DFT-PBE predicts that Re2Zn (space group I4/mmm) (on the lattice of Re2Al) (remark: without LO-TO splitting) has a top zone-centre optical mode of 222 cm⁻¹.